First-principles data

Al$_{Ga}$-N$_{i}$ in wurtzite gallium nitride (charge 0, spin 1/2, about C1 symmetry, nucleus: Ga with 4 N at 1.89 to 1.94 Å, 2.78 Å from the atom with the most spin) was studied in r2SCAN on HSE06 geometries (remark: the isotropic part lacks core polarization; in a test radical the isotropic part was over 25% off the all-electron value), where its isotropic ⁶⁹Ga hyperfine coupling a equals 93.4 MHz and its axial ⁶⁹Ga hyperfine coupling b (A∥ = a + 2b) equals 13.1 MHz.